{"formula": "Na₂Sr₂US₆", "sg": "C2/m", "xc": "r2SCAN+rVV10", "nearest-neighbour U–S distance [Å]": 2.55, "nearest-neighbour Na–S distance [Å]": 2.86, "nearest-neighbour Sr–S distance [Å]": 2.93}
{"formula": "La₆RuPd₂", "sg": "P2₁/c", "xc": "r2SCAN", "number of 5d electrons per lanthanum atom in filled states": 2.1, "band center ε_5d − EF of occupied La states [eV]": -1.56, "number of 4f electrons per lanthanum atom in filled states": 0.1, "band center ε_4f − EF of occupied La states [eV]": -1.82, "number of 4d electrons per ruthenium atom in filled states": 7.4, "band center ε_4d − EF of occupied Ru states [eV]": -2.34}
{"formula": "Na2BaCoV2O8", "sg": "P-3", "xc": "r2SCAN+U", "electron effective mass in the ab plane [m_e]": 2.1, "me*[001] [m_e]": 18}
{"formula": "CaSbO₂I", "sg": "P2₁/m", "xc": "HSE06", "calculated min. direct gap [eV]": 4.27, "calculated band gap including spin-orbit coupling [eV]": 3.43, "calculated direct gap Eg,dir with spin-orbit coupling included [eV]": 4.12}
{"formula": "Na2Sr2TeO6", "sg": "C2/m", "xc": "r2SCAN", "main component Vzz of the EFG tensor at Na [×10²¹ V/m²]": -2.56, "electric field gradient asymmetry η at the sodium nucleus": 0.59, "Na NQCC (absolute value) [MHz]": 6.43, "highest ν_NQR(Na) [MHz]": 3.40, "main component Vzz of the EFG tensor at Sr [×10²¹ V/m²]": 9.39, "electric field gradient asymmetry η at the strontium nucleus": 0.42}
{"formula": "MgPd₆Sn", "sg": "P4/mmm", "xc": "r2SCAN", "mean net atomic charge of Mg from Bader analysis [e]": 1.62, "mean net atomic charge of Pd from Bader analysis [e]": -0.42, "mean net atomic charge of Sn from Bader analysis [e]": 0.90}
{"formula": "LuNi₄Au", "sg": "F4̄3m", "xc": "r2SCAN", "reflectance at a wavelength of 450 nm [%]": 59, "reflectance at a wavelength of 550 nm [%]": 64, "reflectance at a wavelength of 633 nm [%]": 67, "reflectance at a wavelength of 650 nm [%]": 67}
{"formula": "Ti4NbSiSb2", "sg": "I4/mcm", "xc": "r2SCAN", "Fermi-level DOS projected onto Ti 3d orbitals (per eV per Ti atom)": 1.18, "Fermi-level DOS projected onto Nb 4d orbitals (per eV per Nb atom)": 0.69, "Fermi-level DOS projected onto Si 3p orbitals (per eV per Si atom)": 0.073, "Fermi-level DOS projected onto Sb 5s orbitals (per eV per Sb atom)": 0.011, "Fermi-level DOS projected onto Sb 5p orbitals (per eV per Sb atom)": 0.088}
{"formula": "Ce₂Os₂Si₂C", "sg": "C2/m", "xc": "r2SCAN", "nearest-neighbour Os–C distance [Å]": 1.90, "nearest-neighbour Os–Si distance [Å]": 2.40, "nearest-neighbour Ce–C distance [Å]": 2.73}
{"formula": "Li₂TlTmCl₆", "sg": "R3̄", "xc": "r2SCAN+rVV10 shifted to the HSE06 gap", "zero-frequency electronic refractive index": 1.73, "high-frequency dielectric constant": 3.01, "refractive index at 589 nm": 1.76, "long-wavelength birefringence": 0.033, "birefringence at 589 nm": 0.038, "Abbe number": 34}
{"formula": "Ag(BF₄)₂", "sg": "C2/m", "xc": "r2SCAN+rVV10 shifted to the HSE06 gap", "direct optical absorption onset E_onset at 1 μm⁻¹ [eV]": 3.58, "calculated absorption threshold measured from the band-gap energy [eV]": 0.60, "direct optical absorption onset E_onset at 10 μm⁻¹ [eV]": 3.74, "α_dir(589 nm) [per μm]": 0.00, "ideal solar conversion efficiency of a 0.5 micron thick PV cell without phonon-assisted absorption [%]": 1.8}
{"formula": "CuAl₃", "sg": "P4₂/n", "xc": "r2SCAN", "main component Vzz of the EFG tensor at Cu [×10²¹ V/m²]": -1.36, "electric field gradient asymmetry η at the copper nucleus": 0.29, "Cu NQCC (absolute value) [MHz]": 7.24, "highest ν_NQR(Cu) [MHz]": 3.67}
{"formula": "La₂PdTe₃", "sg": "Pnma", "xc": "r2SCAN+rVV10", "electron effective mass for density of states calculations [m_e]": 1.1, "conduction band effective density of states Nc at 300 K [per cm³]": 3.1e+19, "CB1–CB2 separation [eV]": 0.00, "mh* [m_e]": 0.53, "mh* (DOS) [m_e]": 0.97, "effective density of states in the valence band at 300 K [per cm³]": 2.4e+19}
{"formula": "CaMnGe₂", "sg": "P2₁/m", "xc": "r2SCAN", "mean net atomic charge of Ca from Bader analysis [e]": 1.38, "mean net atomic charge of Mn from Bader analysis [e]": 0.49, "mean net atomic charge of Ge from Bader analysis [e]": -0.94}
{"formula": "KNiUTe₃", "sg": "Cmcm", "xc": "r2SCAN+rVV10", "main component Vzz of the EFG tensor at K [×10²¹ V/m²]": 0.23, "electric field gradient asymmetry η at the potassium nucleus": 0.94, "K NQCC (absolute value) [MHz]": 0.337, "highest ν_NQR(K) [MHz]": 0.192, "main component Vzz of the EFG tensor at Ni [×10²¹ V/m²]": -4.92, "electric field gradient asymmetry η at the nickel nucleus": 0.75}
{"formula": "HfZr2Sn4Sb2", "sg": "C2", "xc": "r2SCAN", "Fermi-level DOS projected onto Hf 5d orbitals (per eV per Hf atom)": 0.48, "Fermi-level DOS projected onto Zr 4d orbitals (per eV per Zr atom)": 0.54, "Fermi-level DOS projected onto Sn 5s orbitals (per eV per Sn atom)": 0.041, "Fermi-level DOS projected onto Sn 5p orbitals (per eV per Sn atom)": 0.19, "Fermi-level DOS projected onto Sb 5s orbitals (per eV per Sb atom)": 0.038, "Fermi-level DOS projected onto Sb 5p orbitals (per eV per Sb atom)": 0.16}
{"formula": "SrNi₂PH", "sg": "Cmcm", "xc": "r2SCAN", "nearest-neighbour Ni–H distance [Å]": 1.99, "nearest-neighbour Ni–P distance [Å]": 2.27, "nearest-neighbour Sr–H distance [Å]": 2.55}
{"formula": "NdZnB₅O₁₀", "sg": "P2₁/c", "xc": "r2SCAN shifted to the HSE06 gap", "zero-frequency electronic refractive index": 1.74, "high-frequency dielectric constant": 3.04, "refractive index at 589 nm": 1.76, "long-wavelength birefringence": 0.034, "birefringence at 589 nm": 0.035, "Abbe number": 75}
{"formula": "CoSb₂Se₄", "sg": "C2/m", "xc": "r2SCAN+rVV10", "CBM effective mass [m_e]": 16.00}
{"formula": "Ta₂Mn₃Fe", "sg": "P6₃/mmc", "xc": "r2SCAN", "density of states at the Fermi level with spin-orbit coupling [per eV per atom]": 0.73, "E_coh (SOC) [eV per atom]": 4.97}
{"formula": "La₂ZrPt₄Ge₃", "sg": "P4̄m2", "xc": "r2SCAN", "mean Bader atomic volume of lanthanum [Å^3]": 21.3, "mean Bader atomic volume of zirconium [Å^3]": 14.6, "mean Bader atomic volume of platinum [Å^3]": 23.9, "mean Bader atomic volume of germanium [Å^3]": 16.5}
{"formula": "Rb₃MoF₈", "sg": "Cmc2₁", "xc": "r2SCAN+U", "distance to the convex hull [meV atom⁻¹]": 0.0, "density [g cm⁻³]": 4.06}
{"formula": "Th₂Pd", "sg": "I4/mcm", "xc": "r2SCAN", "Pd NQCC (absolute value) [MHz]": 85.7, "highest ν_NQR(Pd) [MHz]": 25.7}
{"formula": "SrIr₄In₈", "sg": "I4/mmm", "xc": "r2SCAN", "CIELAB lightness L*": 73, "colour parameter a*": 2, "b*": 10, "C*ab": 10}